compound, system, theory, remark, result
the reaction cyclo[CH(Si)CHCHCHCH]* → (Cp)* + Si* on Si-terminated IrSi(011) (axes b < a < c), -, r2SCAN+rVV10//rev-vdW-DF2, not checked against measurements, ΔEr (each adsorbed species calculated separately) -0.02 eV
"dried a-SiO2 with strained, exposed Si sites and 1.4 free OH/nm²", "reaction SiH4 → SiH3* + H* (opening one of the surface's Si-O bonds), surface cell area 1.45 nm²", optB88-vdW//r2SCAN+rVV10, r2SCAN+rVV10 missed its lab check on barriers; one patch of a glass that a learned potential made; the slab has a lower form, Ea from the adsorbed state 0.44 eV; ETS relative to the separated reactants 0.01 eV
dissociation of adsorbed H2O into adsorbed OH and H on CH2CHCH2-precovered Mo(110) (2.7 CH2CHCH2 per nm²), supercell area of 1.12 nm², optB88-vdW//rev-vdW-DF2, not checked against measurements, ΔEr (each adsorbed species calculated separately) -1.42 eV
free-standing monolayer SnS (puckered), -, HSE06, such values missed their lab check, EV relative to E_vac -5.21 eV